Formula; Symmetry; System; Theory; Remark; Mean electron mass [electron masses]
YCl3; C2/m; sheet, 2 layers; vdW-DF-cx; doubtful; 1.48